hexagonal Sn2WZrS4 (No. 187), biaxially strained by +1.5% in the (0001) plane | rev-vdW-DF2 | V/N 22.6 Å³/atom
hexagonal WTaSe2Te2 (No. 187), -1% strain applied along the [1-100] axis | optB88-vdW | V/N 24.8 Å³/atom